Calculated properties

We ran r2SCAN shifted to the HSE06 gap on FrSmO2 (R-3m) (remark: 4f levels left out) and found that its direct absorption onset at α = 1 μm⁻¹ is 3.95 eV, its calculated onset energy in excess of the band gap Eg is 0.20 eV, its direct absorption onset at α = 10 μm⁻¹ is 5.49 eV, its direct-transition absorption coefficient α(589 nm) is 0.00 per μm and its ideal solar cell efficiency η (thickness L = 0.5 μm, direct absorption) is 0.1 %.
We ran r2SCAN shifted to the HSE06 gap on Sc3Pu(BO3)4 (C2) and found that its direct absorption onset at α = 1 μm⁻¹ is 3.85 eV, its calculated onset energy in excess of the band gap Eg is 0.25 eV, its direct absorption onset at α = 10 μm⁻¹ is 6.57 eV, its direct-transition absorption coefficient α(589 nm) is 0.00 per μm and its ideal solar cell efficiency η (thickness L = 0.5 μm, direct absorption) is 0.2 %.
When C9H16N2O3 (P-1) is calculated with r2SCAN+rVV10 shifted to the HSE06 gap, the direct absorption onset at α = 1 μm⁻¹ is 5.45 eV, the calculated onset energy in excess of the band gap Eg is 0.11 eV, the direct absorption onset at α = 10 μm⁻¹ is 5.91 eV, the direct-transition absorption coefficient α(589 nm) is 0.00 per μm and the ideal solar cell efficiency η (thickness L = 0.5 μm, direct absorption) is 0.0 %.
When Sr2CaMoO6 (C2/m) is calculated with r2SCAN shifted to the HSE06 gap, the direct absorption onset at α = 1 μm⁻¹ is 4.00 eV, the calculated onset energy in excess of the band gap Eg is 0.32 eV, the direct absorption onset at α = 10 μm⁻¹ is 4.15 eV, the direct-transition absorption coefficient α(589 nm) is 0.00 per μm and the ideal solar cell efficiency η (thickness L = 0.5 μm, direct absorption) is 0.1 %.
When PbNpO2(TeO3)2 (C2/m) is calculated with r2SCAN+rVV10 shifted to the HSE06 gap, the direct absorption onset at α = 1 μm⁻¹ is 3.58 eV, the calculated onset energy in excess of the band gap Eg is 0.56 eV, the direct absorption onset at α = 10 μm⁻¹ is 4.49 eV, the direct-transition absorption coefficient α(589 nm) is 0.00 per μm and the ideal solar cell efficiency η (thickness L = 0.5 μm, direct absorption) is 1.0 %.
When K2C2 (I4_1/acd) is calculated with r2SCAN shifted to the HSE06 gap, the direct absorption onset at α = 1 μm⁻¹ is 4.89 eV, the calculated onset energy in excess of the band gap Eg is 0.37 eV, the direct absorption onset at α = 10 μm⁻¹ is 5.45 eV, the direct-transition absorption coefficient α(589 nm) is 0.00 per μm and the ideal solar cell efficiency η (thickness L = 0.5 μm, direct absorption) is 0.0 %.
When C10H7BrN2 (P2_1/c) is calculated with r2SCAN+rVV10 shifted to the HSE06 gap, the direct absorption onset at α = 1 μm⁻¹ is 4.09 eV, the calculated onset energy in excess of the band gap Eg is 0.07 eV, the direct absorption onset at α = 10 μm⁻¹ is 4.33 eV, the direct-transition absorption coefficient α(589 nm) is 0.00 per μm and the ideal solar cell efficiency η (thickness L = 0.5 μm, direct absorption) is 0.0 %.
We ran r2SCAN+rVV10 shifted to the HSE06 gap on Cs2PaI2Cl4 (I4/mmm) and found that its direct absorption onset at α = 1 μm⁻¹ is 4.37 eV, its calculated onset energy in excess of the band gap Eg is 1.08 eV, its direct absorption onset at α = 10 μm⁻¹ is 5.94 eV, its direct-transition absorption coefficient α(589 nm) is 0.00 per μm and its ideal solar cell efficiency η (thickness L = 0.5 μm, direct absorption) is 0.0 %.
When SrFeOS (P21/m) is calculated with r2SCAN shifted to the HSE06 gap, the direct absorption onset at α = 1 μm⁻¹ is 2.88 eV, the calculated onset energy in excess of the band gap Eg is 0.23 eV, the direct absorption onset at α = 10 μm⁻¹ is 2.96 eV, the direct-transition absorption coefficient α(589 nm) is 0.00 per μm and the ideal solar cell efficiency η (thickness L = 0.5 μm, direct absorption) is 5.2 %.
We ran r2SCAN+rVV10 shifted to the HSE06 gap on C14H18Cl2N2O2Ti (Cc) and found that its direct absorption onset at α = 1 μm⁻¹ is 4.54 eV, its calculated onset energy in excess of the band gap Eg is 0.05 eV, its direct absorption onset at α = 10 μm⁻¹ is 4.68 eV, its direct-transition absorption coefficient α(589 nm) is 0.00 per μm and its ideal solar cell efficiency η (thickness L = 0.5 μm, direct absorption) is 0.0 %.
When Cs3CaMg2Cl9 (P-3m1) is calculated with r2SCAN+rVV10 shifted to the HSE06 gap, the direct absorption onset at α = 1 μm⁻¹ is 6.66 eV, the calculated onset energy in excess of the band gap Eg is 0.28 eV, the direct absorption onset at α = 10 μm⁻¹ is 7.24 eV, the direct-transition absorption coefficient α(589 nm) is 0.00 per μm and the ideal solar cell efficiency η (thickness L = 0.5 μm, direct absorption) is 0.0 %.
When RbTl2BiBr6 (R3) is calculated with r2SCAN+rVV10 shifted to the HSE06 gap, the direct absorption onset at α = 1 μm⁻¹ is 3.96 eV, the calculated onset energy in excess of the band gap Eg is 0.02 eV, the direct absorption onset at α = 10 μm⁻¹ is 4.25 eV, the direct-transition absorption coefficient α(589 nm) is 0.00 per μm and the ideal solar cell efficiency η (thickness L = 0.5 μm, direct absorption) is 0.0 %.
We ran r2SCAN shifted to the HSE06 gap on 27R-SiC and found that its direct absorption onset at α = 1 μm⁻¹ is 4.82 eV, its calculated onset energy in excess of the band gap Eg is 1.90 eV, its direct absorption onset at α = 10 μm⁻¹ is 5.40 eV, its direct-transition absorption coefficient α(589 nm) is 0.00 per μm and its ideal solar cell efficiency η (thickness L = 0.5 μm, direct absorption) is 0.0 %.
When BiAlGeO5 (C2/c) is calculated with r2SCAN shifted to the HSE06 gap, the direct absorption onset at α = 1 μm⁻¹ is 4.14 eV, the calculated onset energy in excess of the band gap Eg is 0.45 eV, the direct absorption onset at α = 10 μm⁻¹ is 4.62 eV, the direct-transition absorption coefficient α(589 nm) is 0.00 per μm and the ideal solar cell efficiency η (thickness L = 0.5 μm, direct absorption) is 0.1 %.
When C8H12N2O6 (P2_1/c) is calculated with r2SCAN+rVV10 shifted to the HSE06 gap, the direct absorption onset at α = 1 μm⁻¹ is 5.13 eV, the calculated onset energy in excess of the band gap Eg is 0.00 eV, the direct absorption onset at α = 10 μm⁻¹ is 6.00 eV, the direct-transition absorption coefficient α(589 nm) is 0.00 per μm and the ideal solar cell efficiency η (thickness L = 0.5 μm, direct absorption) is 0.0 %.
We ran r2SCAN+rVV10 shifted to the HSE06 gap on Na3GdI3Br3 (R3) and found that its direct absorption onset at α = 1 μm⁻¹ is 4.49 eV, its calculated onset energy in excess of the band gap Eg is 0.27 eV, its direct absorption onset at α = 10 μm⁻¹ is 5.59 eV, its direct-transition absorption coefficient α(589 nm) is 0.00 per μm and its ideal solar cell efficiency η (thickness L = 0.5 μm, direct absorption) is 0.0 %.